DFT results

ZrSi2C3 (space group I-4m2) / PET-OMAD-S (machine-learned potential) (remark: doubtful: the cell is unstable against strain in DFT) / shear modulus (Hill average) 45.11 GPa / Young's modulus (Hill average) 125.0 GPa / elastic constant C11 364.4 GPa / elastic constant C12 49.17 GPa / elastic constant C13 128.8 GPa / elastic constant C33 287.5 GPa